Within DFT-r2SCAN, CoIrRuTa (space group Pmmm) is found to have a formation energy of -0.36 eV/atom.

VY2PO8 (space group I-4m2) was studied in DFT (LDA), where its incompressibility equals 155 GPa.

Within Stillinger-Weber (force field), Hg2Cd2SeS3 (space group C2) is found to have a volume per atom of 25.7 A^3/atom.

Within vdW-DF3-opt2, CuGeAsTe (space group R3m) is found to have a formation energy of 0.01 eV/atom.